HSE06 ΔSCF on r2SCAN geometries gives Li replacing Ga paired with Zr replacing Ga (Li_Ga–Zr_Ga) in beta-gallium oxide (charge -1, on the Ga site with 6 O at 1.94 to 2.07 Å, atom: Li with 6 O at 1.95 to 2.36 Å, part of the defect) (remark: such values missed their lab check, which had only other elements) a Li 1s core-level binding energy shift relative to substitutional Li on the Ga site in charge state -2 of 0.58 eV.
HSE06 ΔSCF on r2SCAN geometries gives B replacing Be paired with Li replacing Be (B_Be–Li_Be) in wurtzite beryllium oxide (charge 0, atom: Li with 4 O at 1.80 to 1.86 Å, part of the defect) (remark: such values missed their lab check, which had only other elements) a Li 1s core-level binding energy shift relative to substitutional Li on the Be site in charge state -1 of 0.80 eV.
HSE06 ΔSCF on r2SCAN geometries predicts that Li replacing Mg paired with an O vacancy defect (Li_Mg–v_O) in rock-salt magnesium oxide (charge -1, atom: Li with 5 O at 2.08 to 2.17 Å, part of the defect) (remark: such values missed their lab check, which had only other elements) has a Li 1s core-level binding energy shift relative to substitutional Li on the Mg site in charge state -1 of -0.34 eV.
PBEsol ΔSCF on r2SCAN geometries predicts that B replacing Ga paired with Li replacing Ga (B_Ga–Li_Ga) in wurtzite gallium nitride (space group P63mc, hexagonal) (charge -2, atom: Li with 4 N at 2.01 to 2.14 Å, part of the defect) (remark: such values missed their lab check, which had only other elements) has a Li 1s core-level binding energy shift relative to substitutional Li on the Ga site in charge state -2 of 0.25 eV.
PBEsol ΔSCF on r2SCAN geometries predicts that Si on Hf's site next to interstitial Li in monoclinic HfO2 (space group P21/c) (charge +1, atom: Li with 5 O at 1.90 to 2.08 Å, 1 Si at 2.43 Å and 1 Hf at 2.78 Å, part of the defect) (remark: such values missed their lab check, which had only other elements) has a Li 1s core-level binding energy shift relative to substitutional Li on the Hf site in charge state -3 of 0.56 eV.